First-principles data

1. amorphous In-Ga-Zn oxide (In:Ga:Zn = 3:2:1), O atom (bonded to 2 In and 1 Ga at 1.85 to 2.20 Å), defect-free, quenched sample 7: HSE06 on r²SCAN geometries (remark: such values missed their lab check; a learned potential made the glass) quadrupole coupling C_Q of ¹⁷O -3.96 MHz
2. a-GaZnO (Ga:Zn = 5:1), O atom (bonded to 3 Ga; 3.12 Å from the defect) at an O vacancy (charge 0; the missing O was bonded to 3 Ga and 1 Zn; nearest metals Ga at 1.4 Å, Ga at 1.8 Å, Zn at 2.6 Å, Ga at 2.8 Å and Ga at 3.5 Å): LAK on r²SCAN geometries (remark: such values missed their lab check; a learned potential made the glass; includes a lasting rearrangement of the glass) quadrupole coupling C_Q of ¹⁷O 4.63 MHz
3. a-InGaO (In:Ga = 1:5), O atom (bonded to 1 In and 2 Ga; 3.81 Å from the defect) at an O vacancy holding one H (charge +1; as H on metal; the missing O was bonded to 3 Ga; nearest metals Ga at 1.8 Å, Ga at 1.9 Å, Ga at 2.2 Å, Ga at 3.6 Å and Ga at 3.8 Å): DFT-r2SCAN (remark: such values missed their lab check; a learned potential made the glass) quadrupole coupling C_Q of ¹⁷O 4.89 MHz, field-gradient asymmetry η 0.46
4. a-GaZnO (Ga:Zn = 1:1), O atom (bonded to 2 Ga and 1 Zn; 2.88 Å from the defect) at an O vacancy holding one H (charge +1; as H on metal; the missing O was bonded to 1 Ga and 3 Zn; nearest metals Ga at 1.9 Å, Zn at 2.1 Å, Zn at 2.7 Å, Ga at 2.8 Å and Zn at 3.1 Å): DFT-r2SCAN (remark: such values missed their lab check; a learned potential made the glass) quadrupole coupling C_Q of ¹⁷O 5.78 MHz, field-gradient asymmetry η 0.62
5. a-InZnO (In:Zn = 2:1), O atom (bonded to 3 In and 1 Zn at 2.09 to 2.33 Å), non-defective cell, melt-quench realization 8: HSE06 on r²SCAN geometries (remark: such values missed their lab check; a learned potential made the glass) quadrupole coupling C_Q of ¹⁷O -3.37 MHz
6. a-InGaO (In:Ga = 1:2), O atom (bonded to 3 In and 1 Ga at 2.11 to 2.19 Å), non-defective cell, melt-quench realization 5: DFT-r2SCAN (remark: such values missed their lab check; a learned potential made the glass) quadrupole coupling C_Q of ¹⁷O 2.55 MHz, field-gradient asymmetry η 0.38
7. low-density a-InGaZnO₄ model with ρ = 4.75 g·cm⁻³, O atom (bonded to 1 In, 1 Ga and 1 Zn; 2.97 Å from the defect) at an O vacancy (charge +2; the missing O was bonded to 1 In, 1 Ga and 2 Zn; nearest metals Zn at 1.9 Å, Ga at 2.2 Å, In at 2.6 Å, Zn at 2.7 Å and Zn at 3.0 Å): DFT-r2SCAN (remark: such values missed their lab check; a learned potential made the glass; includes a lasting rearrangement of the glass) quadrupole coupling C_Q of ¹⁷O 5.08 MHz, field-gradient asymmetry η 0.21
8. amorphous indium gallium zinc oxide with an atomic ratio of In:Ga:Zn = 1:3:6, O atom (bonded to 2 Ga and 1 Zn; 2.41 Å from the defect) at interstitial H (charge -1; as H on metal; nearest metals Zn at 1.7 Å, Ga at 1.9 Å, Zn at 2.1 Å, Ga at 2.4 Å and Zn at 2.9 Å): DFT-r2SCAN (remark: such values missed their lab check; a learned potential made the glass; usually not the lowest form at this charge) quadrupole coupling C_Q of ¹⁷O 5.32 MHz, field-gradient asymmetry η 0.55